Computed values

Compound & Symmetry & Functional & Remark & Energy of formation [eV/atom] \\
\hline
trigonal ordered In₀.₅Al₀.₅P₀.₅As₀.₅ & No. 156 & PBE+D3 & doubtful: it includes the strain energy of another functional's geometry & -0.35 \\
tetragonal Al1 As1 In2 P2 & No. 119 & PET-OMAD-S (machine-learned potential) & - & -0.30 \\
tetragonal Li1 Mg1 P1 & No. 129 & GGA-PBEsol & doubtful: it includes the strain energy of another functional's geometry & -0.63 \\
rhombohedral Cd1 O6 Sc2 Zn2 & No. 160 & r²SCAN & doubtful: it includes the strain energy of another functional's geometry & -2.47 \\